First-principles data

- Zn$_2$SnSiAs$_4$ in I$\bar{4}$2m, no. 121: HISS calculated direct band gap 1.062 eV, hole effective mass (harmonic mean over directions) 0.165 m0